First-principles data

hydroxylated monoclinic ZrO2(-111), with 4.5 bridging OH per nm², carrying the product of O-H* + Ru(dmpd)2 → O-Ru(dmpd)* + Hdmpd, reaction Ru(dmpd)* + H2 → RuH* + Hdmpd, 1.33 nm² cell, gas at 10 Pa by transition-state theory on r2SCAN+rVV10 (remark: not checked against measurements; a structure isn't fully relaxed; includes a rearrangement of the surface; the precursor's own reaction is doubtful; the product can fall back, so it assumes a further step that takes 1 s; with estimated vibrations) -> log₁₀ of the net reaction rate per surface site (s⁻¹) at 150 °C, side reactions ignored -12.2, log₁₀ of the net reaction rate per surface site (s⁻¹) at 250 °C, side reactions ignored -12.0, log₁₀ of the net reaction rate per surface site (s⁻¹) at 350 °C, side reactions ignored -11.9, log₁₀ of the net reaction rate per surface site (s⁻¹) at 450 °C, side reactions ignored -11.8
amorphous TiO2 with 4.1 OH per nm², carrying the product of O-H* + Ru(chd)(CO)3 → O-Ru(CO)3(chd·H)*, reaction Ru(CO)3(chd·H)* + H2 → Ru(CO)2(chd·H)(H2)* + CO, 1.46 nm² cell, gas at 10 Pa by transition-state theory on optB88-vdW//r2SCAN+rVV10 (remark: not checked against measurements; a lower path may exist; one patch of a glass that a learned potential made; the ligand could probably leave far faster unaided; with estimated vibrations) -> log₁₀ of the net reaction rate per surface site (s⁻¹) at 150 °C, side reactions ignored -12.9, log₁₀ of the net reaction rate per surface site (s⁻¹) at 250 °C, side reactions ignored -9.8, log₁₀ of the net reaction rate per surface site (s⁻¹) at 350 °C, side reactions ignored -7.7, log₁₀ of the net reaction rate per surface site (s⁻¹) at 450 °C, side reactions ignored -6.2
Si0.5Ge0.5(100)-(2×1), with one Cl on each dimer atom, reaction Cl* + Si3H8 → SiH3* + SiH2(SiH3)Cl, 1.22 nm² cell by r2SCAN+rVV10 (remark: one random arrangement of the alloy) -> d_Si-Ge (new bond, product state) 2.39 Å
amorphous HfO2 surface with 6.7 F atoms per nm², tricarbonyl(2,3-dimethylbutadiene)ruthenium adsorbed, 1.19 nm² cell by r2SCAN+rVV10 (remark: one patch of a glass that a learned potential made; the slab has a lower form) -> shortest adsorbate–surface O–Hf distance (O of the adsorbate, Hf of the surface) 2.57 Å, adsorbate net charge from Bader analysis 0.02 e